Task: estimate the r²SCAN result for tetragonal ordered Ga0.2Al0.8As in I-4.
Answer: atomic volume 23 Å³ per atom

Q: What does HISS+SOC give for orthorhombic TaGeSi in Cmmm?
A: The atomic volume is 15 Å³ per atom.

Q: What does GGA-PBEsol give for monoclinic AgYSeS in Cm?
A: The atomic volume is 24 Å³ per atom.

Task: estimate the GGA-PBEsol result for rhombohedral Sn3Ge2SiN8 in R3m (at 1.5 GPa).
Answer: atomic volume 11 Å³ per atom